Calculations on a C atom (in C2H6GaO; bonded to 3 H and C) of the adsorbed product of the step O-GaEt2* + H2O → O-GaEt(OH)* + C2H6 (earlier: GaEt3 binds at O-H and loses Et as C2H6) on hydroxyl-covered monoclinic HfO2(-111) with OH densities of 2.3 nm⁻² (terminal) and 2.3 nm⁻² (bridging) (θ = 0.76 nm⁻²) with HSE06 ΔSCF on r2SCAN+rVV10 geometries (remark: its lab check passed, but had no case like this; the product may have lower forms) yield an EB(C 1s) (adsorbate-free surface E_vac = 0, calibrated to one experimental line) of 290.18 eV.
Calculations on a C atom (in C10H24N3O3W; bonded to N and 3 C; one of 2 alike) of the adsorbed product of the step O-W(NtBu)2(NMe2)* + O3 → O-W(NtBu)2(NMeCH2-OOOH)* (earlier: W(NtBu)2(NMe2)2 binds at O-H and loses NMe2 as HNMe2) on silanol-terminated SiO2 (α-cristobalite, (101) face) with 4.9 single ≡Si–OH sites per nm² (θ = 0.61 nm⁻²) with r2SCAN ΔSCF on r2SCAN+rVV10 geometries (remark: its lab check passed, but had no case like this; the product may have lower forms) yield an EB(C 1s) (adsorbate-free surface E_vac = 0, calibrated to one experimental line) of 291.35 eV.